At the r2SCAN meta-GGA level, Sr3Zn8 (Immm) shows a resistivity times mean free path along worst axis of 21.8 ×10⁻¹⁶ Ω m².
At the r2SCAN+rVV10 level, Y6Te2Se (No. 12) shows a resistivity times mean free path along worst axis of 69.3 ×10⁻¹⁶ Ω m².
According to r2SCAN meta-GGA, CaNi2Al10 (No. 63) has a resistivity times mean free path along worst axis of 29.1 ×10⁻¹⁶ Ω m².
According to r2SCAN meta-GGA, Ca8Au2Al (No. 12) has a resistivity times mean free path along worst axis of 37.9 ×10⁻¹⁶ Ω m².
At the r2SCAN meta-GGA level, La2Pt3ZnP4 (No. 115) shows a resistivity times mean free path along worst axis of 65.3 ×10⁻¹⁶ Ω m².
According to r2SCAN+rVV10, La4Pd3Sb8 (No. 115) has a resistivity times mean free path along worst axis of 181 ×10⁻¹⁶ Ω m².
According to r2SCAN meta-GGA, La2Ag2In3 (No. 12) has a resistivity times mean free path along worst axis of 23.8 ×10⁻¹⁶ Ω m².
According to r2SCAN meta-GGA, Sr2AgAu3Ga4 (No. 115) has a resistivity times mean free path along worst axis of 35.7 ×10⁻¹⁶ Ω m².